First-principles data

formula  space group  case  method  result
Sr$_7$H$_{12}$Br$_2$  P-6  free carriers (electrons)  HSE06 with spin–orbit coupling  maximum S²σ/τ at 300 K 8.0 ×10¹⁰ W/(m K² s); maximum S²σ/τ at 600 K 24 ×10¹⁰ W/(m K² s); maximum S²σ/τ at 900 K 33 ×10¹⁰ W/(m K² s)
ZrV$_2$O$_6$ (zirconium vanadium oxide)  Cm  -  r²SCAN+U  calculated nonpolar reference bandgap 1.30 eV